DFT (r2SCAN) predicts that K₂Al(IO₃)₆ (R-3) has a ΔHf of -0.80 eV/atom.
DFT (r2SCAN) gives MnFe3Te4 (Cm) a ΔHf of -0.14 eV/atom.
r²SCAN+rVV10 predicts that sodium thallium strontium chloride (NaTlSr₂Cl₆) (R3) has a ΔHf of -2.36 eV/atom.
DFT (r2SCAN) predicts that silver bismuth oxide (Ag₂BiO₃) (Pnna) has a ΔHf of -0.63 eV/atom.
DFT (r2SCAN) predicts that barium strontium calcium fluoride (BaSr₂Ca₂F₁₀) (I4/mmm) has a ΔHf of -4.20 eV/atom.
DFT (r2SCAN) predicts that intermetallic Sc₂Co₂Cu (P4/mbm) has a ΔHf of -0.11 eV/atom.
DFT (r2SCAN) predicts that Ba2ZnGa3 (Cm) has a ΔHf of -0.46 eV/atom.
DFT (r2SCAN) gives intermetallic YRhAg (P6₃/mmc) a ΔHf of -0.48 eV/atom.
DFT (r2SCAN) gives intermetallic NbNiGa (P6₃/mmc) a ΔHf of -0.36 eV/atom.
r²SCAN+rVV10 gives thallium cerium chloride (Tl₃CeCl₇) (Cm) a ΔHf of -1.72 eV/atom.
DFT (r2SCAN) gives rubidium potassium thallium fluoride (Rb₂KTlF₆) (C2/m) a ΔHf of -2.66 eV/atom.
DFT (r2SCAN) predicts that Sr2Pt4AgSn3 (P-4m2) has a ΔHf of -0.75 eV/atom.